Computed values

DFT-PBE gives RhO2 [P42/mnm] a resistivity times mean free path, ρλ (along c) of 12.13 10⁻¹⁶ Ω m².